Calculated properties

## Pb substituting for Al at the Σ9 (221)[1-10] symmetric tilt grain boundary in fcc Al, one Pb atom per 0.48 nm² of boundary, pulled along its normal at 0 K with the lateral lattice held, 80-site bicrystal 5.6 Å across at its narrowest with boundaries 14 Å apart, strain counted from the clean bicrystal's length, tension positive
DFT (r2SCAN) results
remark: a rearranged structure's, as it has already given way in part
normal stress at 6% strain: 2.8 GPa
normal stress at 9% strain: 5.2 GPa
normal stress at 12% strain: 4.7 GPa
normal stress at 15% strain: 5.2 GPa
normal stress at 18% strain: 5.5 GPa
normal stress at 18.75% strain: 4.6 GPa

## amorphous oxide with a metal composition of In:Ga:Zn = 1:1:4, O atom (bonded to 1 In, 1 Ga and 1 Zn; 3.57 Å from the defect) at an O vacancy (charge +2; the missing O was bonded to 1 In and 2 Zn; nearest metals Zn at 1.9 Å, Zn at 2.2 Å, Zn at 2.6 Å, In at 3.0 Å and In at 3.4 Å)
DFT (r2SCAN) results
remark: not checked against measurements; a learned potential made the glass; without the cell's charged background, about 0.2 eV higher per unit of positive charge; with the core hole its sign may differ
initial-state contribution to the O 1s binding energy shift from the average over O atoms in the defect-free film: -0.45 eV
initial-state O 1s core-level shift (CLS) from the same atom's binding energy in the pristine structure: -0.24 eV

## Sn interstitial in a-WN, largest interstitial voids as initial sites, relaxed, arithmetic mean over sites
DFT (r2SCAN) results
remark: not checked against measurements; a learned potential made the glass; an estimate, as the glass settled further at some sites; the glass settled further at some sites
solution energy relative to bulk Sn: 2.13 eV

## gas-phase reaction between Al(C2H5)3 and NH2 yielding Al(C2H4)(C2H5)2 and NH3 by abstraction
ωB97X-D3(BJ) results
S(products) − S(reactants) at 298 K and 1 bar: -7.2 J/(mol K)
zero-point energy difference (products minus reactants): 8.1 kJ mol⁻¹

## amorphous oxide with a metal composition of In:Ga:Zn = 3:1:1, O atom (bonded to 2 In, 1 Ga and 1 Zn at 1.91 to 2.21 Å), defect-free quenched configuration #5
LAK on r²SCAN geometries results
remark: such values missed their lab check; a learned potential made the glass
¹⁷O C_Q: 2.85 MHz

## zircon-type HfSiO4, Fe atom occupying a Hf lattice site (FeHf), charge -2, spin 2, about D2d symmetry, nucleus: O with 1 Si at 1.60 Å, 1 Hf at 2.15 Å and 1 Fe at 2.16 Å, 2.16 Å from the atom with the most spin, mean of 4 alike
hybrid DFT (HSE06) results
¹⁷O Fermi contact term: -10.9 MHz
anisotropic part b of the ¹⁷O hyperfine interaction (A∥ = a_iso + 2b): -1.49 MHz
Voronoi spin population of the atom: 0.025 electrons
Ns↑ − Ns↓ in the atom's PAW sphere: 0.005 electrons
p-orbital spin population in the atom's PAW sphere: 0.014 electrons

## gaseous BH(NEtMe), name: (ethylmethylamido)hydridoboron
G0W0@ωB97X-D3(BJ)//ωB97X-D3(BJ) results
remark: not checked against measurements
negative of the energy of occupied level 1 relative to vacuum, counted from the highest, degenerate levels grouped: 7.7 eV
negative of the energy of occupied level 2 relative to vacuum, counted from the highest, degenerate levels grouped: 10.0 eV
negative of the energy of occupied level 3 relative to vacuum, counted from the highest, degenerate levels grouped: 12.6 eV
negative of the energy of occupied level 4 relative to vacuum, counted from the highest, degenerate levels grouped: 12.7 eV
negative of the energy of occupied level 5 relative to vacuum, counted from the highest, degenerate levels grouped: 12.9 eV
negative of the energy of occupied level 6 relative to vacuum, counted from the highest, degenerate levels grouped: 13.1 eV

## a-SiO2 slab with a trimethylsilyloxy surface density of 2.1/nm² and a surface OH density of 2.1/nm², etch step (*O)3Si(OSi(CH3)3) + H2O(g) → (*O)2Si(OH)(OSi(CH3)3) + *OH (H2O breaking the Si-O back bond), initial d(Si-O) = 1.59, 1.61, 1.65, 1.65 Å at the reacting Si, 1.65 Å bond broken, cell area 1.45 nm²
HSE06-D3(BJ)//r²SCAN+rVV10 results
remark: r2SCAN+rVV10 missed its lab check on barriers; one patch of a glass that a learned potential made; one site of one small amorphous model
barrier height ΔE‡ above the adsorbed pre-reaction complex: 1.23 eV
transition state energy ETS referenced to the free reactants: 0.90 eV
ΔE‡_rev: 1.93 eV